Calculated properties

Calculations on La5Ag in P4/mmm (+1% biaxial strain in the (110) plane) with HSE12s (remark: without LO-TO splitting) yield a top optical phonon of 92 cm-1. Calculations on intermetallic V2MoFe in #225 (lattice fixed to that of V2CrFe) with r2SCAN (remark: without LO-TO splitting) yield a top optical phonon of 310 cm-1. With PBEsol, we obtain for NbHf3CN3 in #123 (remark: without LO-TO splitting) a top optical phonon of 672 cm-1. With PBEsol, we obtain for PbMgSSe in #123 (remark: without LO-TO splitting) a top optical phonon of 192 cm-1. With r2SCAN, we obtain for RbNaHgF6 in P312 (on the lattice of CsNaHgF6) (remark: without LO-TO splitting) a top optical phonon of 444 cm-1. Calculations on the strontium phosphide SrP6 in #70 with PBEsol (remark: without LO-TO splitting) yield a top optical phonon of 434 cm-1. With HSE12, we obtain for MnOsAl in P4/nmm (remark: without LO-TO splitting) a top optical phonon of 400 cm-1. With r2SCAN, we obtain for the barium manganese germanide BaMnGe in #129 (P = 2 GPa) (remark: doubtful: it relaxed to a cell whose proportions differ from the given one's by over 8%; without LO-TO splitting) a top optical phonon of 220 cm-1. Calculations on Cd4SSe3 in #115 with PBEsol (remark: without LO-TO splitting) yield a top optical phonon of 259 cm-1. With r2SCAN, we obtain for CdBa3N2O in #123 (lattice fixed to that of Ba3CoN2O) (remark: without LO-TO splitting) a top optical phonon of 626 cm-1. With PBEsol, we obtain for half-Heusler SnAlLi (remark: without LO-TO splitting) a top optical phonon of 282 cm-1. With HSE06, we obtain for intermetallic LuRuIrGa2 in #119 (remark: without LO-TO splitting) a top optical phonon of 286 cm-1. Calculations on the barium zirconium oxide Ba4Zr3O10 in #139 with r2SCAN (remark: without LO-TO splitting) yield a top optical phonon of 697 cm-1. Calculations on intermetallic RbIn2 in #74 with LDA (remark: without LO-TO splitting) yield a top optical phonon of 128 cm-1. Calculations on intermetallic VPd2Zn in #123 (lattice fixed to that of VNi2Zn) with PET-OMat-S (machine-learned potential) (remark: without LO-TO splitting) yield a top optical phonon of 353 cm-1. Calculations on Pt2Ti2S6TeSe in #8 (lattice fixed to that of Sn2Pt2S6TeSe) with rVV10 (remark: without LO-TO splitting) yield a top optical phonon of 386 cm-1. Calculations on PdSnTe3S in #8 with rVV10 (remark: without LO-TO splitting) yield a top optical phonon of 199 cm-1. Calculations on YScGe2O7 in C2 with r2SCAN (remark: without LO-TO splitting) yield a top optical phonon of 914 cm-1. With r2SCAN, we obtain for the potassium sodium cadmium selenide KNaCdSe2 in #119 (remark: without LO-TO splitting) a top optical phonon of 248 cm-1. Calculations on Al5N2PSbAs in #8 with PBEsol (remark: doubtful: the cells may differ in a second way, such as a distortion that only some of them made, so their differences needn't come from the stated change; without LO-TO splitting) yield a top optical phonon of 655 cm-1. With PET-OMat-S (machine-learned potential), we obtain for In4AsSb3 in #25 (-2% biaxial strain parallel to (001)) (remark: without LO-TO splitting) a top optical phonon of 195 cm-1. With PBEsol, we obtain for Fe8B3C in #89 (remark: without LO-TO splitting) a top optical phonon of 586 cm-1. Calculations on Co2Ru2YLaB4 in #21 with PBEsol (remark: without LO-TO splitting) yield a top optical phonon of 722 cm-1. Calculations on the cesium magnesium tin telluride Cs2MgSnTe4 in #121 with PBEsol (remark: without LO-TO splitting) yield a top optical phonon of 244 cm-1. With r2SCAN, we obtain for Pt3Al in Pm-3m (+1.6% biaxial strain in the (110) plane, other dimensions held) (remark: without LO-TO splitting) a top optical phonon of 196 cm-1. With PBEsol, we obtain for intermetallic Hf3TaNi2 in #42 (remark: without LO-TO splitting) a top optical phonon of 262 cm-1. Calculations on Zn3Hg3Se2S4 in Cm with PBEsol (remark: without LO-TO splitting) yield a top optical phonon of 316 cm-1. With HSE12, we obtain for the cesium mercury fluoride Cs2HgF5 in #123 (remark: without LO-TO splitting) a top optical phonon of 452 cm-1. Calculations on Mg2ScSn in P4/mmm (+2.4% biaxial strain in the (001) plane, other dimensions held) with r2SCAN (remark: without LO-TO splitting) yield a top optical phonon of 261 cm-1. With MACE-MPA-0 (machine-learned potential), we obtain for Ca2SnSb2 in Immm (remark: without LO-TO splitting) a top optical phonon of 160 cm-1. With N12, we obtain for intermetallic HfAgZn4 in #123 (remark: without LO-TO splitting) a top optical phonon of 178 cm-1. Calculations on intermetallic PtAuIn in #74 with r2SCAN (remark: without LO-TO splitting) yield a top optical phonon of 197 cm-1.